DFT results

scalar-relativistic CCSD(T) run on calcium–antimony neutral-atom pair in isolation, zero of energy at infinitely separated atoms, lowest electronic state obtained (remark: not checked against measurements) finished: interaction energy at a separation of 0.6 Å = 1031.6 eV, interaction energy at a separation of 0.7 Å = 608.7 eV, interaction energy at a separation of 0.8 Å = 381.5 eV, interaction energy at a separation of 0.9 Å = 252.0 eV, interaction energy at a separation of 1 Å = 172.1 eV, interaction energy at a separation of 1.1 Å = 118.9 eV
r2SCAN ΔSCF run on amorphous In-Ga mixed oxide with a molar In-to-Ga ratio of 3:1, In atom (neighbours O at 2.07, 2.14, 2.23, 2.25 and 2.30 Å; H at 1.77 Å; nearest metal In at 3.00 Å; 1.77 Å from the defect) at interstitial H (charge -1; as H on metal; nearest metals In at 1.8 Å, In at 2.2 Å, In at 2.5 Å, In at 3.0 Å and In at 3.1 Å) (remark: not checked against measurements; a learned potential made the glass; usually not the lowest form at this charge; without the cell's charged background, about 0.2 eV higher per unit of positive charge) finished: In 3d core-level shift (CLS) from the mean In binding energy in the pristine film = -0.52 eV
rev-vdW-DF2 run on an antiparallel bilayer of ZrSe2 sliding from AbC AcB to AbC BaC stacking, sites lettered from the bottom, anions in capitals (remark: not checked against measurements; sensitive to the choice of valence shells) finished: γDW (shear, Frenkel-Kontorova) = 0.618 eV/nm, formation energy of a tensile domain wall within the FK model = 0.970 eV/nm, Frenkel–Kontorova soliton width for a tensile wall = 6.83 nm
r2SCAN+rVV10 run on w-GaN:In with In at 50% of cation sites, zero external stress, random alloy modelled by one Ga24In24N48 SQS, no domain walls (remark: not checked against measurements) finished: second-order elastic constant C11 = 279 GPa, second-order elastic constant C12 = 125 GPa, second-order elastic constant C13 = 100 GPa, second-order elastic constant C33 = 296 GPa, second-order elastic constant C44 = 68 GPa
transition-state theory on r2SCAN+rVV10 run on methylated amorphous SiO2 (a model of SiOCH), with 2.8 Si-CH3 and 1.4 OH per nm², reaction O-H* + Ru(EtCp)2 → O-Ru(EtCp)* + EtCpH (Ru(EtCp)2 = bis(ethylcyclopentadienyl)ruthenium) at a full inhibitor layer of butyltrihydroxysilane (bound by Si(nBu)(OH)3 → SiC4H11O3* + H*; 2.8 per nm²), less one molecule per cell,, 1.45 nm² cell, gas at 10 Pa (remark: not checked against measurements; one patch of a glass that a learned potential made; the slab may have a lower form; with estimated vibrations) finished: log10 of the net rate per site in s⁻¹ at 150 °C, ignoring competing reactions = -22.6, log10 of the net rate per site in s⁻¹ at 250 °C, ignoring competing reactions = -18.5, log10 of the net rate per site in s⁻¹ at 350 °C, ignoring competing reactions = -15.7
rev-vdW-DF2//r2SCAN+rVV10 run on MeCN adsorbed on hydroxylated α-Al2O3(0001), with 15.3 bridging OH per nm², coverage 0.73 per nm², intact (remark: not checked against measurements) finished: energy of adsorption, negative when adsorption is favorable = -0.46 eV
r2SCAN+rVV10 run on Hf0.5Zr0.5O2 in the polar orthorhombic Pca2_1 structure with Gd replacing 6.25% and Ga replacing 6.25% of the cations, charge-balanced by vacancies on 3.12% of the O sites, fully relaxed Hf14Zr14Gd2Ga2O62 supercell, one special quasi-random structure (remark: not checked against measurements) finished: a = 5.244 Å, cell parameter b = 5.067 Å, cell parameter c = 5.079 Å
ωB97M-V//ωB97X-D3(BJ) run on reaction PtO(OH)2(g) + e⁻ → PtO(OH)⁺(g) + OH(g) + 2e⁻ (remark: not checked against measurements; unsure, as CCSD(T) disagrees) finished: 0 K thermochemical threshold energy = 12.14 eV
r2SCAN+rVV10 run on a-TiO2 (4.1 OH/nm²), reaction O-H* + Hf(NMe2)4 → O-Hf(NMe2)3* + HNMe2 (Hf(NMe2)4 = tetrakis(dimethylamido)hafnium), 1.46 nm² of surface per supercell (remark: one patch of a glass that a learned potential made) finished: dTS(H–N) of the bond formed in the reaction = 1.80 Å, dTS(Hf–O) of the bond formed in the reaction = 2.43 Å, dTS(O–H) of the bond cleaved in the reaction = 1.00 Å, dTS(Hf–N) of the bond cleaved in the reaction = 2.12 Å, lower limit of the transition-state imaginary frequency = 60 1/cm, ΔE_ZPE of the transition state with respect to the isolated reactants = 0.12 eV
r²SCAN run on interstitial H in a Mo(110)/m-HfO2(010)/Mo(110) stack, 1.2 angstrom from the electrode's outer atomic plane at interface no. 1, 9.4×10¹³ per square centimetre (remark: one site in one model) finished: electrons donated by the defect to the electrode (Bader) = -0.39, shortest bond length of the H atom, to Mo = 1.87 Å, net atomic charge of H from Bader analysis = -0.55 e
PBE0-D3(BJ)//ωB97X-D3(BJ) run on gas-phase electron-impact ion-pair formation C2F2 + e⁻ → CF⁺ + CF⁻ + e⁻, parent molecule: difluoroacetylene (remark: not checked against measurements) finished: 0 K thermochemical threshold energy = 13.90 eV
r2SCAN+rVV10 run on initially clean Cu(110) after adsorption of 11.2 O atoms per nm², periodic surface cell, 0.72 nm² in area (remark: a rebuilt layer, which a real surface needn't reach; from a provisional projection; r2SCAN+rVV10's magnetism here may be an artefact) finished: mean ICOHP in the starting surface of the copper–copper back bonds that remain intact, surface Cu subsequently bonded to 1 added O = -0.82 eV, mean ICOHP of the intact Cu–Cu back bonds after modification, for surface Cu bonded to 1 added O = -0.79 eV
ωB97M-V//PBE0-D3(BJ) run on the gas-phase reaction BCl3(NMe3) → BCl3 + NMe3 (remark: this method missed its lab check) finished: ΔH_diss(298 K) of the bond = 131.6 kJ/mol, ΔrG (298 K, 1 bar) = 77 kJ/mol, ΔrG (500 K, 1 bar) = 40 kJ/mol, ΔrG (700 K, 1 bar) = 4 kJ/mol
rev-vdW-DF2 run on TiAl3 (101) surface [I4/mmm, tetragonal], outer planes as cut: Al/Al/Ti/Al at depths of 0.0/0.9/1.8/2.6 Å, axes: 3.8 × 3.8 × 8.6 Å (remark: not checked against measurements) finished: surface formation energy (at mid-range chemical potentials) = 1.7 J m⁻², surface formation energy (Al-poor limit) = 1.8 J m⁻², surface formation energy (Al-rich limit) = 1.6 J m⁻²
HISS run on baddeleyite-type HfO2, hydrogen interstitial complexed with a strontium-for-hafnium substitution, spin magnetic moments of 1 and 0 μB in charge states -2 and -3, respectively (remark: one charge is never the lowest (negative U); the pair isn't bound at some charges) finished: mass-weighted structural difference ΔQ = (Σ mi ΔR_i²)^½ between charge states -2 and -3 = 4.82 amu^½ Å, maximum atomic displacement between charge states -2 and -3 = 0.62 Å
GGA-PBEsol run on In-substituted polar orthorhombic Hf0.5Zr0.5O2 with In on 12.5% of cation sites and 3.12% of the O sites vacant to compensate it, zero external stress, single Hf14Zr14In4O62 SQS cell, concerted ferroelectric switching via tetragonal geometry (remark: the same calculation in r2SCAN+rVV10 missed its lab check; the tetragonal structure is distorted; real films switch at far lower fields) finished: forward-switching intrinsic Ec, from the steepest gradient of the energy–polarization path = 6.5 MV/cm, homogeneous-switching coercive field from the path's steepest slope, backward = 5.7 MV/cm
transition-state theory on optB88-vdW//r2SCAN+rVV10 run on amorphous Si3N4 with 4.3 NH2 and 4.3 NH per nm², Mo(CO)6 adsorbed on a full inhibitor layer of methanesulfonic acid (bound by MeSO3H + NH2* → CH3SO3* + NH3; 3.4 per nm²), less one molecule per cell,, 1.16 nm² cell (remark: not checked against measurements; one patch of a glass that a learned potential made; the slab has a lower form; with estimated vibrations) finished: activation energy for molecular desorption from the Arrhenius equation at 250 °C = 0.75 eV, log10[k_des,mol (s⁻¹)] at 150 °C = 7.5, log10[k_des,mol (s⁻¹)] at 250 °C = 9.2, log10[k_des,mol (s⁻¹)] at 350 °C = 10.3
scalar-relativistic r2SCAN run on aluminum–zinc neutral-atom pair in isolation, most stable electronic state found within the spin-unrestricted approach finished: N↑ − N↓ at 0.2 Å separation = 1, N↑ − N↓ at 0.25 Å separation = 1, N↑ − N↓ at 0.3 Å separation = 1, N↑ − N↓ at 0.35 Å separation = 1, N↑ − N↓ at 0.4 Å separation = 1, N↑ − N↓ at 0.45 Å separation = 1
r2SCAN+rVV10 run on HfO2 in the polar orthorhombic Pca2_1 structure with La replacing 12.5% and Ge replacing 6.25% of the cations, charge-balanced by vacancies on 3.12% of the O sites, fully relaxed Hf26La4Ge2O62 supercell, one special quasi-random structure (remark: the polar phase is strongly distorted) finished: Q_Bader(La), mean = 2.15 e, Q_Bader(Hf), mean = 2.72 e, Q_Bader(Ge), mean = 2.50 e, Q_Bader(O), mean = -1.36 e
unimolecular rate theory on ωB97M(2)//PBE0-D3(BJ) run on gaseous PtO, 10 Pa diluted in 100 Pa N2 (remark: the same calculation in ωB97M-V missed its lab check on main-group rates; spin-orbit coupling is treated only roughly; a ground state's spin is unsure) finished: log10 of the upper limit to the total single-step unimolecular decomposition rate in s⁻¹ at 100 °C = -42.9, log10 of the upper limit to the total single-step unimolecular decomposition rate in s⁻¹ at 200 °C = -32.5, log10 of the upper limit to the total single-step unimolecular decomposition rate in s⁻¹ at 300 °C = -25.6, log10 of the upper limit to the total single-step unimolecular decomposition rate in s⁻¹ at 400 °C = -20.8
ωB97M-V//ωB97X-D3(BJ) run on Br⁻ formation from gas-phase MoClBr3⁻ by neutral loss of MoClBr2 (remark: not checked against measurements) finished: fragmentation energy at 0 K = 2.44 eV
r2SCAN+rVV10 run on rs-GaN with 41.7 cation% Y, fully relaxed Ga28Y20N48 supercell, one special quasi-random structure (remark: not checked against measurements) finished: a = 4.609 Å
ωB97X-D3(BJ) run on gas-phase reaction SiCl(CH3)3 + Si(OH)2(OSiH3)2 → Si(CH3)3(OSi(OH)(OSiH3)2) + HCl, second reactant: a molecular model of a geminal silanol; surface modeled: silica finished: ΔS_rxn at 298 K and 1 bar = -26.5 J/(mol K), ZPE correction to ΔH_rxn = -9.6 kJ/mol
r²SCAN run on Ni-site Ru at the (110) twin boundary in NiSi (MnP structure type), one solute per 0.68 nm² of boundary area (remark: not checked against measurements; the fracture surfaces are metastable) finished: free-surface minus interface segregation energy per solute atom (Rice-Wang, negative = embrittling), with the most stable site on either fracture surface = 0.20 eV, ΔW_sep per unit area with the solute on its preferred fracture surface, at the most stable site = 0.05 J m⁻², solute segregation energy to the free surface of NiSi, substitutional bulk reference, most favourable site on either fracture surface (negative favours segregation) = 0.07 eV
GGA-PBEsol run on OH/H-terminated Si(100)-(2×1) (one of each per dimer, all OH on the same side of the dimer row), band of the rock of CH3 bonded to Si (mixed with the antisymmetric Si-C stretch of CH3 bonded to Si; the 3rd highest in wavenumber of 3 such; 3 modes per cell) at the reacting site after the step O-H* + SiMe3(NMe2) → O-SiMe3* + HNMe2, computational cell 1.2 nm² in area (remark: the product may have lower forms) finished: intensity-weighted centroid of the harmonic frequencies = 662 1/cm
ωB97M-V//ωB97X-D3(BJ) run on gas-phase reaction e + SO2(OH) → SO(OH) + O⁺ + 2e (remark: not checked against measurements) finished: 0 K thermochemical threshold energy = 17.50 eV
ωB97X-D3(BJ) run on gaseous BiS⁻, triplet, anion of: bismuth monosulfide finished: net atomic charge of bismuth in the Hirshfeld scheme = -0.37 e, net atomic charge of sulfur in the Hirshfeld scheme = -0.63 e, integrated spin density on the Bi atom (Hirshfeld partitioning) = 1.56, integrated spin density on the S atom (Hirshfeld partitioning) = 0.44
rev-vdW-DF2//r2SCAN+rVV10 run on bare Ru(0001) slab, reaction Ru(EtCp)2 → C14H17Ru* + H* (by C-H scission; Ru(EtCp)2 = bis(ethylcyclopentadienyl)ruthenium) at a full inhibitor layer of pyridine (bound by pyridine → pyridine*; 2.5 per nm²), 1.57 nm² of surface per supercell (remark: not checked against measurements; other bonds change too; the inhibitors move aside, over an unknown barrier) finished: saddle-point energy relative to the isolated reactants = 0.51 eV, activation barrier relative to the adsorbed state = 1.30 eV, ΔETS = ETS(with inhibitor) − ETS(without inhibitor), best site on each surface = 2.34 eV, reaction energy from the separated reactants to the adsorbed products = -0.18 eV
ωB97M-V//ωB97X-D3(BJ) run on gas-phase fragmentation reaction [IrCl2(NH2)]⁺ → [NH2]⁺ + IrCl2 (remark: not checked against measurements) finished: fragmentation energy at 0 K = 4.97 eV
CCSD(T)//ωB97X-D3(BJ) run on gas-phase dissociative ionization e⁻ + Hf(NEtMe) → Hf + NEtMe⁺ (rearranged) + 2 e⁻ (remark: not checked against measurements; an atom's spin-orbit lowering may be too small) finished: 0 K thermochemical threshold energy = 9.21 eV
HSE06-D3(BJ)//r2SCAN+rVV10 run on HfOF2 (amorphous), reaction Hf* + F* + HCl(g) → HfCl* + HF(g) at a top Hf atom (originally bonded to 6 F), periodic surface cell, 1.39 nm² in area (remark: not checked against measurements; one site of one small amorphous model) finished: reaction energy ΔE for taking up the ligand = 0.17 eV
r2SCAN + spin-orbit coupling + Boltzmann transport with a constant mean free path run on Cd2Lu [P6/mmm, hexagonal], r2SCAN-optimized geometry (remark: not checked against measurements; the lattice has imaginary phonons at 295 K in one or more functionals) finished: three-axis average of the transverse orbital MR at a field-mean free path product of 100 T nm = 0.73 %, three-axis average of the transverse orbital MR at a field-mean free path product of 1000 T nm = 21 %, orbital contribution to the longitudinal magnetoresistance at Bλ = 100 T nm, averaged over x, y and z = 0.26 %, orbital contribution to the longitudinal magnetoresistance at Bλ = 1000 T nm, averaged over x, y and z = 8.6 %